With r2SCAN meta-GGA, we obtain for ordered YRe$_2$Si$_{0.5}$Ge$_{0.5}$C in No. 38 a density of states within about 0.4 eV of the Fermi level of 0.498 states/eV per atom. Calculations on V$_{Sn}^{0}$ (site 2 of 2) in ordered Sn$_{0.75}$Ge$_{0.25}$O$_2$ in No. 65 (supercell of 24 atoms) with DFT (PBEsol) yield a net spin moment of the cell of 3.996 μB and a largest spin moment on one atom of 0.469 μB. With optB88-vdW, we obtain for Sb$_{Si}$ in fluorite-type CoSi$_2$ (1 out of 16) (remark: doubtful: it includes the strain energy of another functional's geometry) a substitution energy of 1.65 eV. With DFT (PBEsol), we obtain for a (100)-oriented surface of ordered InTe$_{0.5}$S$_{0.5}$ in No. 31 (8.4 Å slab) a surface energy of 0.17 J/m2. With DFT (PBE), we obtain for a (111)-oriented surface of CaF2-type NiSi$_2$ (6.3 Å slab) a surface energy of 1.04 J/m2. Calculations on a (110)-oriented surface of zinc-blende GaBi (4.6 Å slab) with DFT (PBE) yield a calculated band gap of 0.60 eV. With PET-OMat-S+D3(BJ) (machine-learned potential), we obtain for PbCdTe$_2$ in No. 160 (remark: without LO-TO splitting) a highest zone-center phonon of 166 cm-1. Calculations on the (10-10) surface of K2Pb2Si2O7 in P-3 (9.9 Å film) with MACE-MPA-0 (machine-learned potential) yield a surface energy of 0.37 J/m2. Calculations on CaMg4O5 in R-3m with LAK (remark: doubtful: it includes the strain energy of another functional's geometry) yield a formation energy of -2.99 eV/atom. Calculations on a (0001)-oriented surface of χ-WCo$_3$ (4.1 Å slab) with AM05 yield a magnetic moment of 0.48 μB/atom. With DFT (PBE), we obtain for In$_{Cr}$ in Mo$_3$CrN$_4$ in No. 164 (1 out of 4) (remark: doubtful) a net spin moment of the cell of 4.322 μB and a largest spin moment on one atom of 1.270 μB. With DFT (PBEsol), we obtain for the (001) surface of MnP-type WP in Pnma (12.5 Å film) a surface energy of 2.46 J/m2.